First-principles data

CNH2 on the Si/Ti-terminated (0001) surface of Ti5Si3
functional: rev-vdW-DF2
remark: the program warned about an electronic state
Bader charge on the adsorbate (net): -1.07 e
adsorption-induced work function change at a coverage of one adsorbate per 1.44 nm²: -0.39 eV
top harmonic vibrational frequency of the adsorbed species: 3416 cm⁻¹

clean (111) facet of Cu, bis(ethylcyclopentadienyl)ruthenium adsorbed on a full inhibitor layer of benzenethiol (bound by PhSH → C6H5S* + ½ H2; 5.4 per nm²), 1.48 nm² surface unit cell, gas-phase pressure of 10 Pa
functional: transition-state theory on rev-vdW-DF2//r²SCAN+rVV10
remark: not checked against measurements; with estimated vibrations
lg θeq for molecular adsorption at 250 °C, with no reactions considered: -9.7

amorphous Ta2O5 with 4.7 OH per nm², reaction O-H* + Hf(NMe2)4 → O-Hf(NMe2)3* + HNMe2 (Hf(NMe2)4 = tetrakis(dimethylamido)hafnium) at a full inhibitor layer of trimethoxy(propyl)silane (bound by Si(nPr)(OMe)3 + H* → SiC5H13O2* + CH4O; 1.6 per nm²), less one molecule per cell,, 1.27 nm² cell
functional: r²SCAN+rVV10
remark: an unconfirmed saddle; one patch of a glass that a learned potential made; the slab has a lower form
Bader charge on the reacting O atom in the transition state: -1.29 e
Bader charge on the reacting H atom in the transition state: 0.60 e
Bader charge on the reacting Hf atom in the transition state: 2.47 e
Bader charge on the reacting N atom in the transition state: -1.26 e

melt-quenched amorphous InGaZnO4 (quench rate 3 K/ps), Ga atom (bonded to 4 O; 3.87 Å from the defect) at an O vacancy (charge 0; the missing O was bonded to 2 In and 1 Zn; nearest metals Zn at 1.6 Å, In at 1.9 Å, In at 1.9 Å, Ga at 3.3 Å and Zn at 3.6 Å)
functional: DFT-r2SCAN
remark: such values missed their lab check; a learned potential made the glass
⁷¹Ga QCC (C_Q): -10.3 MHz
quadrupolar asymmetry: 0.36

titanium at the coincidence-site-lattice interface between copper (111) and titanium-terminated TiN(111), areal solute density 1/0.66 nm⁻², commensurate 4:3 surface cells, θ = 30°, ε(TiN) = -2.4%, -2.4%
functional: RPBE
remark: not checked against measurements; an idealized interface, with no sites tried inside the TiN
solute segregation energy to the lowest-energy site from a substitutional site in bulk Cu (negative if bound): -0.21 eV

methylated amorphous SiO2 (a model of SiOCH), with 2.8 Si-CH3 and 1.4 OH per nm², bis(acetylacetonato)dicarbonylruthenium adsorbed on a full inhibitor layer of (dimethylamino)trimethylsilane (bound by SiMe3(NMe2) + H* → SiC3H9* + C2H7N; 0.7 per nm²), 1.45 nm² cell
functional: optB88-vdW//r²SCAN+rVV10
remark: not checked against measurements; one patch of a glass that a learned potential made; the slab may have a lower form
E_ads of the molecule (negative = bound): -1.30 eV

a free-standing (001) film of 6 cation layers cut from tetragonal (P42/nmc) ZrO2, indexed on a 3.6 × 3.6 × 5.2 Å cell, with 2 × (O replaced by NH) on each face per 26 Å² cell
functional: r²SCAN+rVV10
remark: not checked against measurements
cation-plane spacing d(1–2), numbered from the outermost plane, mean of top and bottom: 2.506 Å
cation-plane spacing d(2–3), numbered from the outermost plane, mean of top and bottom: 2.607 Å
cation-plane spacing d(3–4), numbered from the outermost plane, mean of top and bottom: 2.605 Å

amorphous oxide with a metal composition of In:Ga:Zn = 3:1:2, O atom (bonded to 1 In, 1 Ga and 1 Zn; 2.91 Å from the defect) at an O vacancy holding one H (charge +1; as H on metal; the missing O was bonded to 3 In and 1 Zn; nearest metals Zn at 2.0 Å, In at 2.2 Å, In at 2.5 Å, In at 2.5 Å and In at 3.6 Å)
functional: HSE06 on r²SCAN geometries
remark: such values missed their lab check; a learned potential made the glass
C_Q(¹⁷O): -3.42 MHz

AlCl3 adsorbed on amorphous Si3N4 (F: 4.3 nm⁻², NH: 4.3 nm⁻²), molecular adsorbate, areal density 0.86 nm⁻²
functional: HSE06-D3//r²SCAN+rVV10
remark: not checked against measurements; one small patch, and a learned potential made the glass; the surface is metastable, as it has a lower form
E_ads (vs. ½ Al2Cl6): -1.18 eV

the reaction Rh(Me-amd)(CO)2(g) + 3 SiH2Cl2(g) → RhSi(s) + 2 SiHCl3(g) + CH3NCCH2(g) + HCN(g) + 2 CO(g) + 7/2 H2(g), Me-amd: N,N'-dimethylacetamidinate
functional: CCSD(T) with measured sublimation enthalpies and rev-vdW-DF2's formation energy of the solid
enthalpy change of the reaction at 298 K: 1.38 eV

acetic acid adsorbed on hydroxylated hexagonal La2O3(0001), with 10.0 OH per nm², coverage 0.83 per nm², reacted: split into C2H3O2 (on La) and H (on O), 1 O-H bond opened
functional: HSE06-D3//r²SCAN+rVV10
remark: not checked against measurements; one of several forms of this termination; the surface is metastable, as it has a lower form; other products may be lower
reactive chemisorption energy, gas-phase reference (negative = exothermic): -1.98 eV

wurtzite AlN (P63mc), interstitial Zn, neutral, 1e20 defects/cm³, 300 K, relaxation-time approximation
functional: HSE06 (partly with r²SCAN force constants) + T-matrix and Boltzmann transport
remark: the same calculation in r2SCAN missed its lab check
ν at 50% cumulative κL: 3.4 THz
phonon MFP Λ at κ_cum/κL = 50%: 160 nm

Cl substituting for Sc at the Σ11 (113)[1-10] symmetric tilt grain boundary in L12 Al3Sc, segregant areal density 1.81 nm^-2
functional: DFT-r2SCAN
shortest chlorine-scandium distance: 2.39 Å
shortest chlorine-aluminum distance: 2.72 Å
Cl solute Bader net charge: -0.96 e
segregation-induced normal expansion of the grain boundary, relative to the undecorated boundary: -0.02 Å

hydroxylated m-HfO2(001) surface at a bridging OH coverage of 7.6 nm⁻², band of the O-H stretch of hydrogen-bonded OH bonded to two Hf (the higher in wavenumber of 2 such; one mode per cell) at the reacting site after the step O-H* + SiMe3(NMe2) → O-SiMe3* + HNMe2, slab model with a cell area of 1.1 nm²
functional: DFT-PBEsol
remark: not checked against measurements; the product may have lower forms; rough, from few k-points
integrated IR absorption intensity per cell, summed over both in-plane polarisations: 1500 km/mol

an isolated pair of neutral F and Kr atoms, lowest electronic state found, relative to the separate atoms
functional: scalar-relativistic Hartree-Fock
remark: not checked against measurements
interaction energy at a separation of 0.45 Å: 915.9 eV
interaction energy at a separation of 0.5 Å: 682.1 eV
interaction energy at a separation of 0.6 Å: 400.3 eV
interaction energy at a separation of 0.7 Å: 238.2 eV
interaction energy at a separation of 0.8 Å: 140.0 eV
interaction energy at a separation of 0.9 Å: 83.02 eV

porous organosilicate glass (SiCOH) with two methyl groups to three Si (modelled as Si27C18O45H54), one HCl molecule, at one cell's bottleneck, centred 3.18 Å from the nearest atom of the undisturbed glass, closest contact H to H 2.12 Å, at the transition state
functional: r²SCAN+rVV10
remark: the glass is a bond-switching model; the top is approximate, as no saddle converged
highest harmonic frequency from the guest-only partial Hessian: 2870 cm⁻¹
2nd highest harmonic vibrational wavenumber of the guest in the rigid glass: 240 cm⁻¹
3rd highest harmonic frequency from the guest-only partial Hessian: 190 cm⁻¹
4th highest harmonic vibrational wavenumber of the guest in the rigid glass: 70 cm⁻¹
5th highest harmonic vibrational wavenumber of the guest in the rigid glass: 30 cm⁻¹

an adlayer of N(CH3)2 on Al-terminated γ-TiAl(110), 1.37 nm² cell
functional: RPBE//rev-vdW-DF2
remark: not checked against measurements; the surface itself rearranges; at best metastable in rev-vdW-DF2; may be far too high, as forms that rebuild the surface were set aside
adsorbate formation energy, averaged over all adsorbates at 7.3/nm², with respect to CH4(g), NH3(g) and H2(g): 3.54 eV

Σ31 (651)[-111] symmetric tilt grain boundary in bcc Fe
functional: RPBE
remark: not checked against measurements; may depend on the cell's size
work of separation, W_sep: 3.33 J/m^2

reaction MoH2(Cp)* → MoH2* + (Cp)* on Si-terminated tetragonal MoSi2(112)
functional: r²SCAN+rVV10//rev-vdW-DF2
remark: this method puts whole depositions too far uphill; the surface itself rearranges
ΔE of reaction with adsorbates at infinite separation: 0.59 eV

Ga2O3 (amorphous), Ga atom (neighbours O at 1.90, 1.90, 1.92 and 1.98 Å; H at 1.67 Å; nearest metal Ga at 2.74 Å; 1.67 Å from the defect) at an O vacancy holding two H (charge 0; as two H on metals; the missing O was bonded to 4 Ga; nearest metals Ga at 1.8 Å, Ga at 2.1 Å, Ga at 2.2 Å, Ga at 2.3 Å and Ga at 3.2 Å)
functional: HSE06 ΔSCF on r²SCAN geometries
remark: not checked against measurements; a learned potential made the glass
ΔBE(Ga 2p) relative to the Ga mean in the defect-free film: -0.17 eV

amorphous indium gallium oxide with an atomic In:Ga ratio of 1:1, O atom (bonded to 2 In and 1 Ga; 3.83 Å from the defect) at interstitial H (charge -1; as H on metal; nearest metals Ga at 1.6 Å, In at 1.9 Å, Ga at 2.7 Å, In at 2.9 Å and Ga at 3.0 Å)
functional: DFT-r2SCAN
remark: such values missed their lab check; a learned potential made the glass; usually not the lowest form at this charge
C_Q(¹⁷O): 5.38 MHz
quadrupolar asymmetry: 0.22

bixbyite indium(III) oxide, H substitutional on O (H_O)
functional: DFT-r2SCAN
shortest H–In bond length, q = +1: 2.07 Å
magnitude of the H displacement from its lattice site for defect charge +1: 0.16 Å

gaseous AlHEt, name: ethylhydridoaluminium
functional: ωB97X-D3(BJ)
zero-point vibrational energy (ZPVE): 1.902 eV

hydroxylated α-Al2O3(0001) (15.3 bridging OH/nm²), C atom (in C4H12NSi; bonded to N and 3 C) of the adsorbed product of the step O-H* + SiH2(NHtBu)2 → O-SiH2(NHtBu)* + tBuNH2, surface coverage 0.73 nm⁻²
functional: HSE06 ΔSCF on r²SCAN+rVV10 geometries
remark: not checked against measurements; the product may have lower forms
core-level C 1s binding-energy shift (relative to C bonded to N and 3 C in gaseous SiH2(NHtBu)2): -0.69 eV